Calculated properties

According to HSE06+D3, CTe2 (P42/mnm, tetragonal) (at a pressure of 0.5 GPa) has an electron band mass of 0.57 m₀. At the hybrid DFT (HSE06) level, ordered MoReS1.5Te2.5 (P3m1, trigonal) shows a DOS within ~0.4 eV of E_F of 0.210 states/eV per atom, a spin polarization near the Fermi level of 48.24 % and a largest single-site spin moment (m_max) of 0.814 Bohr magnetons. According to DFT-LDA, Kr (Im-3m, cubic) (remark: doubtful) has a hole eff. mass (directional harmonic avg.) of 1.403 m₀. According to r2SCAN+D3(BJ), Mo3VSe8 (P-6m2, hexagonal) has a largest single-site spin moment (m_max) of 1.104 Bohr magnetons. At the PET-OMAD-S+D3(BJ) (machine-learned potential) level, ordered AlP0.2As0.4Sb0.4 (I-4m2, tetragonal) shows an E_f of -0.2 eV/atom. According to rev-vdW-DF2, Sn3HfS3Se5 (P3m1) (-2% biaxial strain in the (0001) plane) has a V/N of 24 Å³/atom. At the DFT (PBEsol) level, ordered HgGeP0.5As1.5 (P1, triclinic) shows an E_f of 0.0 eV/atom. At the HSE12 level, Li3LuAs2 (P-3m1) shows a V/N of 17 Å³/atom. According to DFT-LDA, antiperovskite Ba3SnO (Pm-3m, cubic) has a polycrystalline P-wave velocity of 3.750 km/s, a polycrystalline shear wave velocity of 2.218 km/s and a Θ_D (elastic) of 234.1 K. At the PET-MAD-S 1.6 (machine-learned potential) level, ordered Sn1.5Ge0.5Pb5 (R3m, rhombohedral) shows a lowest zone-center optical phonon frequency (negative if imaginary) of 10.65 cm-1. According to DFT (r2SCAN), NbSnAs (P4/nmm, tetragonal) (at the lattice parameters of NbGeAs) has an average nearest-neighbor distance of 2.597 Å and a mean distance between the tin site and the 8 closest atoms of 2.686 Å. At the DFT (r2SCAN) level, ordered LiIn0.5Al0.5STe0.5Se0.5 (P1, triclinic) (remark: doubtful: it includes the strain energy of another functional's geometry) shows an E_f of -1.1 eV/atom. At the MACE-MPA-0 (machine-learned potential) level, Fe6PtPdNi2 (P4mm) shows a bulk modulus K of 161 GPa. At the DFT (PBEsol) level, Sc5OsPd4 (P4/mmm, tetragonal) (remark: without LO-TO splitting) shows a top zone-centre optical mode of 318 cm-1. At the hybrid DFT (HSE06) level, V4O9 (Pnma, orthorhombic) (uniaxially strained by +1.5% along [010]) (remark: doubtful) shows a theoretical band gap E_g of 0.8 eV. According to DFT (r2SCAN), V3Cr3Ge2 (Pmm2) has a DOS within ~0.2 eV of E_F of 0.458 states/eV per atom. According to PET-OMAD-S (machine-learned potential), RbAlAsH (P63mc, hexagonal) has a bulk modulus K of 35 GPa. At the DFT (r2SCAN) level, BaRhWO6 (P312, trigonal) shows a theoretical band gap E_g of 0.0 eV. According to MACE-MPA-0 (machine-learned potential), Na2TeO4 (Cmcm) has a bulk modulus K of 34 GPa. According to SCAN+rVV10, Ti2Fe (I4/mmm, tetragonal) (+0.5% biaxial strain parallel to (110)) has a DOS within ~0.2 eV of E_F of 1.093 states/eV per atom and a mean carrier speed at the Fermi energy of 2.594 10⁵ m/s. At the DFT (r2SCAN) level, CuAgSbO3 (Pc, monoclinic) (remark: doubtful) shows a hole eff. mass (directional harmonic avg.) of 3.885 m₀. According to PBE0, BaNiSe2O8 (R-3, rhombohedral) (remark: doubtful: the result may have an error that comes from the set-up or the analysis) has a median photon energy of the optical transitions of 13.99 eV. Measurements on Te (hexagonal, P3121) find a band gap of 0.33 eV. According to SOGGA, Te (C2/c, monoclinic) has a theoretical band gap E_g of 0.0 eV. At the DFT (r2SCAN) level, B2 RhGa (Pm-3m, cubic) shows a DOS within ~0.2 eV of E_F of 0.393 states/eV per atom, a mean carrier speed at the Fermi energy of 4.922 10⁵ m/s, a polycrystalline shear modulus in the Voigt-Reuss-Hill approximation of 63.40 GPa, a Hill-averaged Young's modulus of 172.7 GPa, an elastic stiffness constant C11 of 268.8 GPa and an elastic stiffness constant C12 of 178.4 GPa.